Calculated properties

otherwise hydrogen-terminated Si(111) surface, band of the bend of SiH bonded to three Si (2 modes per cell) at the reacting site after the step SiH4(g) → SiH3* + H* (at two neighbouring top atoms (bare Si and bare Si)), in-plane cell area of 1.2 nm² | r2SCAN+rVV10 (remark: not checked against measurements; this method's intensities are noisy on Si and Ge, and weak ones by twofold or more; the product may have lower forms) | infrared intensity I_⊥ (per cell, field perpendicular to the surface plane): 0.0 km/mol
alpha-cristobalite SiO2 (101) surface carrying 4.9 × 10¹⁴ single silanols/cm², band of the O-H stretch of hydrogen-bonded OH bonded to Si (the higher in wavenumber of 2 such; one mode per cell) at the reacting site after the step O-H* + Hf(MeCp)2Me(OMe) → O-Hf(MeCp)2(OMe)* + CH4, in-plane cell area of 1.6 nm² | rev-vdW-DF2 (remark: not checked against measurements; the product may have lower forms) | infrared intensity I_⊥ (per cell, field perpendicular to the surface plane): 320 km/mol